Calculated properties

Compound, Space group, System, Method, Remark, Result
m-HfO2, -, "Hf-site Co (Co_{Hf}), charge -1, spin 2, about C1 symmetry, nucleus: O with 1 Co at 1.93 Å and 2 Hf at 2.07 to 2.12 Å, 1.93 Å from the atom with the most spin", HSE, -, isotropic ¹⁷O hyperfine coupling a -18.5 MHz; axial ¹⁷O hyperfine coupling b (A∥ = a + 2b) 3.97 MHz; quadrupole coupling eQVzz/h of ¹⁷O -2.70 MHz; field-gradient asymmetry η 0.23; net spin on the atom (in its Voronoi cell) 0.182 electrons; net s spin on the atom (in its PAW sphere) 0.010 electrons
theta-Al2O3, C2/m, "F on O's site, charge 0, spin 1/2, on the O site with 3 Al at a mean 1.79 Å, about Cs symmetry, nucleus: O with 3 Al at 1.75 to 1.87 Å, 1.75 Å from the atom with the most spin, mean of 2 alike", r²SCAN on HSE06 geometries, this charge is never the stable one; in a test radical the isotropic part was over 25% off the all-electron value, isotropic ¹⁷O hyperfine coupling a -71.3 MHz; axial ¹⁷O hyperfine coupling b (A∥ = a + 2b) -6.47 MHz